| formula | symmetry | system | method | remark | result |
|---|---|---|---|---|---|
| lithium fluoride (100) on top of aluminum phosphide (100) | - | - | r2SCAN+rVV10 | - | interface separation energy 0.649 J/m2; shortest interatomic distance across the interface 1.86 Å; interface dipole (ID) -2.37 eV |
| Fm-3m LiF(100) on Pnnm RuP2(101) | - | - | r2SCAN+rVV10 | - | interface separation energy 0.316 J/m2; shortest interatomic distance across the interface 3.06 Å; interface dipole (ID) -0.365 eV |
| monoclinic bismuth vanadate (010) on top of calcium tungstate (001) | - | - | r2SCAN+rVV10 | - | interface separation energy 1.34 J/m2; shortest interatomic distance across the interface 2.45 Å; interface dipole (ID) 0.295 eV |
| silica(100) [P41212]/barium stannate (110) interface | - | - | r2SCAN+rVV10 with HSE06 band edges | - | hole barrier from the film into the substrate -1.29 eV; electron barrier from the substrate into the film 3.68 eV |
| Li2SrHfO4 | I-42m | (001) surface | r2SCAN | - | E_vac − E_VBM 5.21 eV |
| Hf2PTe2 in bilayer form | - | - | r2SCAN+rVV10 | - | normal stiffness 49.9 GPa/nm; shear stiffness 17.3 GPa/nm; van der Waals gap (nucleus to nucleus) 3.35 Å |
| Ba2ZrO4(001)/Ba5Nb4O15(0001) interface | - | - | r2SCAN+rVV10 with HSE06 band edges | - | hole barrier from the film into the substrate 1.36 eV; electron barrier from the substrate into the film 1.87 eV |
| silver(111) on top of tetragonal germanium dioxide (100), fit 3 | - | - | r2SCAN+rVV10 | - | shortest interatomic distance across the interface 2.41 Å; interface dipole (ID) -1.13 eV |
| tin dioxide (100)/copper indium oxide (01-12) interface, fit 2 | - | - | r2SCAN+rVV10 with HSE06 band edges | - | hole barrier from the film into the substrate -2.42 eV; electron barrier from the substrate into the film -1.25 eV |
| Ti5Se4(100) on top of beryllium sulfide (110) | - | - | r2SCAN+rVV10 | this method failed a lab check: work of separation | interface separation energy 0.709 J/m2 |
| Fe6Be2H | Fm-3m | - | r2SCAN | - | D_calc 6.62 g/cc; energy relative to the most stable decomposition products 43 meV/atom; cohesive energy per atom 4.25 eV per atom; D(E_F) 0.30 per eV per atom |
| ZnPdF6(0001)/indium fluoride (0001) interface | - | - | r2SCAN+rVV10 with HSE06 band edges | - | hole barrier from the film into the substrate 0.480 eV; electron barrier from the substrate into the film -2.06 eV |
| hafnium disilicide contact on beryllium telluride (110) | - | - | r2SCAN with HSE06 band edges | this method failed a lab check: a barrier's change between two contacts on one III–V crystal; this method failed a lab check: a barrier's change between two nitrides or other such compounds on Si or Ge | n-type SBH 1.67 eV; p-type SBH 0.734 eV |
| strontium chloride (111) on top of SrAu2O4(110) | - | - | r2SCAN+rVV10 | - | interface separation energy 1.09 J/m2; shortest interatomic distance across the interface 2.31 Å; interface dipole (ID) 0.365 eV |
| Y3NiIr2Al3 | P-62m | (11-21) surface, no spin | r2SCAN | - | surface energy 1.43 J/m2 |
| Os3Hf–amorphous zirconia interface | - | - | r2SCAN | a learned potential made the glass; this method failed a lab check: effective work function on HfO₂ | effective work function 4.16 eV |